Compound  Case  Method  Remark  Result
α-cristobalite SiO2(101) with 4.9 OCH3 per nm²  reaction OMe* + BuSH → SBu* + MeOH (BuSH = butanethiol), 1.63 nm² cell  r²SCAN+rVV10  -  Bader net atomic charge of the reacting Si at the saddle point 3.23 e; Bader net atomic charge of the reacting O at the saddle point -1.21 e; Bader net atomic charge of the reacting S at the saddle point -0.70 e; Bader net atomic charge of the reacting H at the saddle point 0.60 e
diffusion of the interstitial N along the Σ3 (111)[1-10] symmetric tilt grain boundary in CsCl-type RhAl  -  r²SCAN  not checked against measurements  energy barrier to migration along [1-10] 0.54 eV; energy barrier to migration along [11-2] 0.54 eV; excess migration barrier over bulk for the easiest direction 0.31 eV; migration barrier in the easiest direction minus the bulk's, plus the segregation energy -0.98 eV
zincblende aluminum antimonide  N in an interstitial position (N_i)  HSE  a lower state may be missing; this method missed its lab check  lowest stable net charge -3 e
regular As-As bond near the Al2O3/As-terminated In0.5Ga0.5As(001) interface  1.2 Å into the In0.5Ga0.5As from interface 2, the lower As-terminated (001) face of In0.5Ga0.5As against Al2O3, total charge 0, reaction: As-As + H2 → As-H + H-As  HSE  one path at one site in one model; not checked against measurements  reaction energy -0.08 eV
amorphous organosilicate dielectric (SiCOH) averaging 0.67 methyl groups per silicon atom (simulated as Si27C18O45H54)  reaction Si-O + HBr → Si-Br + H-O of one molecule with one Si-O bond, one bond selected for low E_TS, r = 1.65 Å, θ(Si–O–Si) = 127°, nearest neighbors of attacked Si: 3 O and 1 C, of leaving O: 2 Si  transition-state theory on r²SCAN+rVV10  not checked against measurements; the glass is a bond-switching model; rough, as the saddle's unstable mode wasn't resolved; no tunnelling or back reaction  decadic logarithm of the kinetic prefactor in s⁻¹ with the zero-point vibrational term at 900 °C 11.7
bare Mo(110)  Cl atom (in Cl3MoO; bonded to Mo, and to 2 Mo of the surface; one of 2 alike) of the adsorbed product of the step MoOCl4 → MoOCl3* + Cl*, coverage 0.89 per nm²  r²SCAN on r²SCAN+rVV10 geometries  the product may have lower forms  ground-state partial charge on Cl from Bader analysis -0.63 e; Bader charge on Cl in the core-hole state, including the charge of the hole -0.09 e; extra electrons in the adsorbate's Bader volumes with the core hole relative to the ground state (overestimate of charge transfer) 0.60
amorphous oxide of In and Ga in the atomic ratio 1:2  O atom (bonded to 2 In and 1 Ga; 3.62 Å from the defect) at interstitial H (charge -1; as a hydroxyl; nearest metals In at 2.6 Å, In at 2.8 Å, Ga at 2.9 Å, Ga at 3.0 Å and Ga at 3.4 Å)  HSE06 on r²SCAN geometries  such values missed their lab check; a learned potential made the glass; metals trap two of the electrons, and in HSE06 such forms are almost never as stable as charge +1  ¹⁷O quadrupolar coupling constant C_Q 5.17 MHz
an isolated pair of neutral Na and S atoms  lowest electronic state found, spin-unrestricted  scalar-relativistic r²SCAN  -  ⟨S²⟩ at 1.5 Å 0.76; ⟨S²⟩ at 1.6 Å 0.76; ⟨S²⟩ at 1.8 Å 0.76; ⟨S²⟩ at 2 Å 0.76; ⟨S²⟩ at 2.2 Å 0.76